Calculated properties

compound & space group & system & functional & result \\
\hline
Gd2BaO4(1 1 0) & #227 & terminated by a half layer of Gd, with O beneath & r2SCAN meta-GGA & E_surf 1.28 J m⁻² \\
ZrTeS2 & #11 & - & HSE06 hybrid DFT & calculated Eg (monolayer) 0.79 eV \\